r²SCAN+rVV10 predicts that Yb₂TbPrS₆ in #11 (for T = 600 K) has a frequency below which heat is carried (50%) of 43 cm-1 and a frequency below which heat is carried (90%) of 99 cm-1.

DFT-HSE06 gives Sn2SeS3 in P-1 an electronic permittivity of 6.61, a refractive index of 2.57, a birefringence of 0.551, a reflectance below the gap of 0.193 and an electronic polarisability of 22.6 Å³ per formula unit.

DFT-r2SCAN gives Y₃LaO₆ in #5 a mean on site force constant (La) of 236 N/m, a mean on site force constant (Y) of 231 N/m and a mean on site force constant (O) of 148 N/m.

DFT-r2SCAN gives MoCa₃N₃ in #63 a rms displacement at 298 K (N, a) of 0.080 Å, a rms displacement at 298 K (N, b) of 0.087 Å and a rms displacement at 298 K (N, c) of 0.090 Å.